{"compound": "short-circuited Ru(0001)/Hf0.5Zr0.5O2(111)/Ru(0001) capacitor with a polar Pca2_1 film", "system": "6 cation planes thick, ordered alloy, at +1% biaxial strain, hcp Ru strained to fit the film, abrupt single-domain model, polarization counted from cubic fluorite", "method": "r²SCAN+rVV10", "remark": "not checked against measurements", "zero-field OOP polarization of the mid-film geometry (ref. cubic fluorite) [μC/cm²]": 32.8, "electric flux density at the center of the film [μC/cm²]": 33.4, "relative change in out-of-plane lattice spacing from bulk to film center at the same in-plane lattice [%]": 0.0, "bulk-averaged out-of-plane polar cation–anion offset Δz_bulk [Å]": 0.16}
{"compound": "hydroxylated monoclinic HfO2(-111), with 2.3 terminal OH and 2.3 bridging OH per nm²", "system": "Cl atom (in Cl3Hf; bonded to Hf, and to Hf of the surface; Cl-Hf 2.58 Å, Cl-surface Hf 2.73 Å) of the adsorbed product of the step O-H* + HfCl4 → O-HfCl3* + HCl, coverage 0.76 per nm²", "method": "HSE06 ΔSCF on r²SCAN+rVV10 geometries", "remark": "not checked against measurements; the product may have lower forms", "ΔE_B(Cl 2p3/2) relative to Hf-bonded Cl in HfCl4 gas [eV]": -2.56}
{"compound": "H loss from cyclo[C(CH2CH3)CH2CH2CH2CH2CH]* to the surface, giving cyclo[C(CH2CH3)CH2CH2CH2CHCH]* + H*, on Ru(10-15)", "method": "r²SCAN+rVV10//rev-vdW-DF2", "remark": "not checked against measurements", "surface reaction energy ΔE, each adsorbate in its own cell [eV]": -0.71}
{"compound": "amorphous-phase HfSiO4", "system": "reaction Hf-O + H2O → Hf-OH + H-O of one molecule with one Hf-O bond, at one 2.24 Å bond picked as typical, with the attacked Hf bonded to 6 O, and the leaving O to 1 Si and 2 Hf at angles of 104° and 127° to the bond, at the transition state", "method": "r²SCAN+rVV10", "remark": "a learned potential made the glass; other bonds change too; the attacked bond doesn't fully break", "QTAIM charge of the attacked Hf center [e]": 2.66, "Bader charge on the leaving O atom [e]": -1.50, "Bader charge of the molecule-derived O [e]": -1.32, "Bader charge on the transferred H atom [e]": 0.66}